Within BEEF-vdW, the (110) facet of Ba-Sr-Mg compound Ba₂SrMg (P4mm) (12.0 Å film) is found to have a work function φ of 2.67 eV.

Within HSE06, a slab cut parallel to the (110) plane of Sc-Pd compound ScPd (about 9 Å thick) is found to have a work function φ of 2.72 eV.

The (100) facet of YGeS (I4/mmm) (5.6 Å film) was studied in r2SCAN, where its work function φ equals 4.21 eV.

Within vdW-DF2, the (11-20) facet of Ti₄InSiC₂ (P-6m2) (6.1 Å film) is found to have a work function φ of 3.80 eV.

The (10-10) surface of Hf6GaBi2 (P-62m) (13.1 Å film) was studied in LDA, where its work function φ equals 4.04 eV.

Within SG4, the (100) facet of Au-Cu-Sn compound Au₂Cu₂Sn (P4/mbm) (13.8 Å film) is found to have a work function φ of 4.32 eV.

Within r2SCAN, the (001) facet of CoSeS (P2₁3) (11.1 Å film) is found to have a work function φ of 4.78 eV.

Within HSE06, the (010) facet of platinum boride Pt₂B (Pnnm) (11.2 Å film) is found to have a work function φ of 5.01 eV.

Within HLE17, the (001) surface of Y4ScAs5 (I4/m) (8.5 Å film) is found to have a work function φ of 4.61 eV.

Within PBEsol, the (0001) facet of rhodium palladium arsenide RhPd₃As₈ (R-3) (3.5 Å film) is found to have a work function φ of 4.83 eV.

The (10-10) surface of Mg3Ir2PdIn3 (P-62m) (19.9 Å film) was studied in r2SCAN-L, where its work function φ equals 4.09 eV.

Within BEEF-vdW, the (11-20) facet of Sb₄Te₃ (R-3m) (4.3 Å film) (remark: doubtful) is found to have a work function φ of 4.57 eV.